First-principles data

Q: What does r²SCAN give for an ordered alloy with Nb substituting for 1 of 8 Ti atoms in titanium mononitride (TiN) (Fm-3m) (neutral Ti7NbN8 cell of symmetry Fm-3m)?
A: The mean lattice constant a (of the host's cell) is 4.257 Å.

Task: estimate the RPBE result for an ordered alloy with Se substituting for 1 of 16 Cu atoms in copper (Cu) (Fm-3m) (Cu15Se cell with Im-3m symmetry, no net charge).
Answer: mean lattice constant a (of the host's cell) 3.722 Å

Q: What does RPBE give for an ordered alloy with Os on 1 of 16 Ru sites in Ru (P63/mmc) (neutral Ru15Os cell of symmetry P-6m2)?
A: The mean lattice constant a (of the host's cell) is 2.736 Å and the mean lattice constant c (of the host's cell) is 4.317 Å.

Task: estimate the PBEsol result for an ordered alloy with Te substituting for 1 of 8 P atoms in indium(III) phosphide (InP) (F-43m) (F-43m In8P7Te simulation cell, zero net charge).
Answer: mean lattice constant a (of the host's cell) 5.987 Å